{"compound": "Y₃Ir₈B₆", "space_group": "No. 69", "method": "r2SCAN meta-GGA", "average volume of yttrium atoms by Bader partitioning [Å3]": 14.0, "average volume of iridium atoms by Bader partitioning [Å3]": 18.0, "average volume of boron atoms by Bader partitioning [Å3]": 7.4}
{"compound": "Ni₃PtGa₂", "space_group": "No. 65", "method": "r2SCAN meta-GGA", "average volume of nickel atoms by Bader partitioning [Å3]": 11.3, "average volume of platinum atoms by Bader partitioning [Å3]": 17.5, "average volume of gallium atoms by Bader partitioning [Å3]": 11.4}
{"compound": "TiTaB", "space_group": "Cmcm", "method": "r2SCAN meta-GGA", "average volume of titanium atoms by Bader partitioning [Å3]": 13.1, "average volume of tantalum atoms by Bader partitioning [Å3]": 17.0, "average volume of boron atoms by Bader partitioning [Å3]": 9.8}
{"compound": "NiU₃O₁₀", "space_group": "No. 2", "method": "r2SCAN+U", "average volume of nickel atoms by Bader partitioning [Å3]": 9.0, "average volume of uranium atoms by Bader partitioning [Å3]": 14.6, "average volume of oxygen atoms by Bader partitioning [Å3]": 14.9}
{"compound": "SbXe₂F₉", "space_group": "No. 9", "method": "r2SCAN+rVV10", "average volume of antimony atoms by Bader partitioning [Å3]": 8.2, "average volume of xenon atoms by Bader partitioning [Å3]": 30.7, "average volume of fluorine atoms by Bader partitioning [Å3]": 15.9}
{"compound": "germanium monoarsenide (GeAs)", "space_group": "No. 160", "method": "r2SCAN+rVV10", "average volume of germanium atoms by Bader partitioning [Å3]": 20.1, "average volume of arsenic atoms by Bader partitioning [Å3]": 28.1}
{"compound": "CaCuSF", "space_group": "No. 129", "method": "r2SCAN meta-GGA", "average volume of calcium atoms by Bader partitioning [Å3]": 11.9, "average volume of copper atoms by Bader partitioning [Å3]": 12.3, "average volume of sulfur atoms by Bader partitioning [Å3]": 23.3, "average volume of fluorine atoms by Bader partitioning [Å3]": 12.5}
{"compound": "CaBiSbO6", "space_group": "P-31c", "method": "r2SCAN meta-GGA", "average volume of calcium atoms by Bader partitioning [Å3]": 12.6, "average volume of bismuth atoms by Bader partitioning [Å3]": 12.7, "average volume of antimony atoms by Bader partitioning [Å3]": 9.1, "average volume of oxygen atoms by Bader partitioning [Å3]": 15.3}
{"compound": "C₁₀H₁₂O₄", "space_group": "No. 2", "method": "r2SCAN+rVV10", "average volume of carbon atoms by Bader partitioning [Å3]": 9.4, "average volume of hydrogen atoms by Bader partitioning [Å3]": 6.0, "average volume of oxygen atoms by Bader partitioning [Å3]": 15.7}
{"compound": "Pd₂AgBi₂", "space_group": "No. 71", "method": "r2SCAN meta-GGA", "average volume of palladium atoms by Bader partitioning [Å3]": 18.7, "average volume of silver atoms by Bader partitioning [Å3]": 18.6, "average volume of bismuth atoms by Bader partitioning [Å3]": 24.6}
{"compound": "MgPtAl₅", "space_group": "No. 123", "method": "r2SCAN meta-GGA", "average volume of magnesium atoms by Bader partitioning [Å3]": 5.9, "average volume of platinum atoms by Bader partitioning [Å3]": 39.2, "average volume of aluminum atoms by Bader partitioning [Å3]": 15.1}
{"compound": "LaFe₄Si", "space_group": "No. 65", "method": "r2SCAN meta-GGA", "average volume of lanthanum atoms by Bader partitioning [Å3]": 20.0, "average volume of iron atoms by Bader partitioning [Å3]": 13.8, "average volume of silicon atoms by Bader partitioning [Å3]": 18.1}
{"compound": "RbTe₂O₆", "space_group": "No. 227", "method": "r2SCAN meta-GGA", "average volume of rubidium atoms by Bader partitioning [Å3]": 29.3, "average volume of tellurium atoms by Bader partitioning [Å3]": 9.5, "average volume of oxygen atoms by Bader partitioning [Å3]": 15.3}
{"compound": "Pd₂VSe₆", "space_group": "No. 12", "method": "r2SCAN+rVV10", "average volume of palladium atoms by Bader partitioning [Å3]": 15.4, "average volume of vanadium atoms by Bader partitioning [Å3]": 10.3, "average volume of selenium atoms by Bader partitioning [Å3]": 23.8}
{"compound": "NiPdNbTe3", "space_group": "P21/m", "method": "r2SCAN+rVV10", "average volume of nickel atoms by Bader partitioning [Å3]": 13.6, "average volume of palladium atoms by Bader partitioning [Å3]": 18.2, "average volume of niobium atoms by Bader partitioning [Å3]": 14.5, "average volume of tellurium atoms by Bader partitioning [Å3]": 32.0}
{"compound": "Mg₄IrPtSn₂", "space_group": "No. 187", "method": "r2SCAN meta-GGA", "average volume of magnesium atoms by Bader partitioning [Å3]": 6.6, "average volume of iridium atoms by Bader partitioning [Å3]": 39.3, "average volume of platinum atoms by Bader partitioning [Å3]": 37.0, "average volume of tin atoms by Bader partitioning [Å3]": 26.0}
{"compound": "KDy(C₂O₄)(SO₄)·H₂O", "space_group": "No. 14", "method": "r2SCAN+rVV10", "average volume of potassium atoms by Bader partitioning [Å3]": 19.5, "average volume of dysprosium atoms by Bader partitioning [Å3]": 12.8, "average volume of hydrogen atoms by Bader partitioning [Å3]": 1.6, "average volume of carbon atoms by Bader partitioning [Å3]": 4.2, "average volume of sulfur atoms by Bader partitioning [Å3]": 3.4, "average volume of oxygen atoms by Bader partitioning [Å3]": 15.0}
{"compound": "MoNi₃Pt₃", "space_group": "No. 176", "method": "r2SCAN meta-GGA", "average volume of molybdenum atoms by Bader partitioning [Å3]": 12.8, "average volume of nickel atoms by Bader partitioning [Å3]": 10.6, "average volume of platinum atoms by Bader partitioning [Å3]": 16.1}
{"compound": "BaMgGa", "space_group": "No. 189", "method": "r2SCAN meta-GGA", "average volume of barium atoms by Bader partitioning [Å3]": 30.2, "average volume of magnesium atoms by Bader partitioning [Å3]": 14.8, "average volume of gallium atoms by Bader partitioning [Å3]": 46.3}
{"compound": "SrPbTi₂O₆", "space_group": "No. 38", "method": "r2SCAN meta-GGA", "average volume of strontium atoms by Bader partitioning [Å3]": 15.7, "average volume of lead atoms by Bader partitioning [Å3]": 19.1, "average volume of titanium atoms by Bader partitioning [Å3]": 6.9, "average volume of oxygen atoms by Bader partitioning [Å3]": 12.5}
{"compound": "CdCo(AsO₄)(OH)", "space_group": "No. 62", "method": "r2SCAN+U", "average volume of cadmium atoms by Bader partitioning [Å3]": 15.1, "average volume of cobalt atoms by Bader partitioning [Å3]": 8.9, "average volume of hydrogen atoms by Bader partitioning [Å3]": 1.4, "average volume of arsenic atoms by Bader partitioning [Å3]": 7.8, "average volume of oxygen atoms by Bader partitioning [Å3]": 13.5}
{"compound": "SrGa₄Se₇", "space_group": "No. 31", "method": "r2SCAN+rVV10", "average volume of strontium atoms by Bader partitioning [Å3]": 23.3, "average volume of gallium atoms by Bader partitioning [Å3]": 14.1, "average volume of selenium atoms by Bader partitioning [Å3]": 33.2}
{"compound": "Cr(N2H5)2(SO4)2", "space_group": "P-1", "method": "r2SCAN+rVV10", "average volume of chromium atoms by Bader partitioning [Å3]": 10.6, "average volume of nitrogen atoms by Bader partitioning [Å3]": 11.2, "average volume of hydrogen atoms by Bader partitioning [Å3]": 2.5, "average volume of sulfur atoms by Bader partitioning [Å3]": 3.6, "average volume of oxygen atoms by Bader partitioning [Å3]": 15.5}
{"compound": "TbMo₆S₈", "space_group": "No. 148", "method": "r2SCAN meta-GGA", "average volume of terbium atoms by Bader partitioning [Å3]": 17.0, "average volume of molybdenum atoms by Bader partitioning [Å3]": 13.2, "average volume of sulfur atoms by Bader partitioning [Å3]": 22.1}
{"compound": "Tl₂InSe₃", "space_group": "No. 15", "method": "r2SCAN+rVV10", "average volume of thallium atoms by Bader partitioning [Å3]": 27.0, "average volume of indium atoms by Bader partitioning [Å3]": 18.7, "average volume of selenium atoms by Bader partitioning [Å3]": 30.3}
{"compound": "TlFe2Cl6", "space_group": "C2", "method": "r2SCAN+U+rVV10", "average volume of thallium atoms by Bader partitioning [Å3]": 32.7, "average volume of iron atoms by Bader partitioning [Å3]": 12.5, "average volume of chlorine atoms by Bader partitioning [Å3]": 32.9}
{"compound": "DyOs2", "space_group": "P63/mmc", "method": "r2SCAN meta-GGA", "average volume of dysprosium atoms by Bader partitioning [Å3]": 14.7, "average volume of osmium atoms by Bader partitioning [Å3]": 19.3}
{"compound": "Ba₄Al₃Si₅", "space_group": "No. 187", "method": "r2SCAN meta-GGA", "average volume of barium atoms by Bader partitioning [Å3]": 28.9, "average volume of aluminum atoms by Bader partitioning [Å3]": 15.0, "average volume of silicon atoms by Bader partitioning [Å3]": 33.3}
{"compound": "Zr₆FeZn₂", "space_group": "No. 189", "method": "r2SCAN meta-GGA", "average volume of zirconium atoms by Bader partitioning [Å3]": 18.7, "average volume of iron atoms by Bader partitioning [Å3]": 20.5, "average volume of zinc atoms by Bader partitioning [Å3]": 22.7}
{"compound": "RaBe₂As₂", "space_group": "No. 139", "method": "r2SCAN meta-GGA", "average volume of radium atoms by Bader partitioning [Å3]": 28.9, "average volume of beryllium atoms by Bader partitioning [Å3]": 2.8, "average volume of arsenic atoms by Bader partitioning [Å3]": 34.4}
{"compound": "BaMnSnSe₄", "space_group": "No. 43", "method": "r2SCAN+rVV10", "average volume of barium atoms by Bader partitioning [Å3]": 27.7, "average volume of manganese atoms by Bader partitioning [Å3]": 15.4, "average volume of tin atoms by Bader partitioning [Å3]": 20.6, "average volume of selenium atoms by Bader partitioning [Å3]": 36.5}
{"compound": "YMg₂Zn", "space_group": "No. 216", "method": "r2SCAN meta-GGA", "average volume of yttrium atoms by Bader partitioning [Å3]": 19.8, "average volume of magnesium atoms by Bader partitioning [Å3]": 15.4, "average volume of zinc atoms by Bader partitioning [Å3]": 35.9}